First-principles data

When tetragonal Mn<sub>3</sub>CuAl<sub>4</sub> (P4/mmm, No. 123) is calculated with r2SCAN meta-GGA, the states at the Fermi level is 0.33 per eV per atom. When trigonal LiBaCu<sub>2</sub>P<sub>2</sub> (P-3m1, No. 164) is calculated with r2SCAN meta-GGA, the states at the Fermi level is 0.41 per eV per atom. We ran r2SCAN meta-GGA on orthorhombic SrMg (Cmcm, No. 63) and found that its states at the Fermi level is 1.06 per eV per atom. We ran r2SCAN meta-GGA on monoclinic Co<sub>3</sub>Ni<sub>8</sub> (C2/m, No. 12) and found that its states at the Fermi level is 0.84 per eV per atom.